triclinic ZnInGaSe3S (No. 1); r2SCAN+rVV10; E_f: -0.77 eV/atom
tetragonal Sr2Zn4Sn3Bi (No. 115); r2SCAN; E_f: -0.37 eV/atom